| Crystal | Space group | Method | Formation enthalpy [eV per atom] |
|---|---|---|---|
| orthorhombic Ba7In3O2 | No. 65 | r2SCAN meta-GGA | -1.26 |
| stannite Cu2CdSnTe4 | - | r2SCAN meta-GGA | -0.27 |
| ScZr4N5 | C2/m | r2SCAN meta-GGA | -2.00 |
| orthorhombic Zr3SiC | No. 63 | r2SCAN meta-GGA | -0.88 |
| rhombohedral Y2GaTe | No. 166 | HSE06 hybrid DFT | -1.09 |
| Cs4TeO5 | I4 | r2SCAN meta-GGA | -1.54 |
| rhombohedral PbTe2 | No. 166 | optB86b-vdW | -0.02 |
| Sr2ZnGe2OS6 | P-421m | r²SCAN+rVV10 | -1.46 |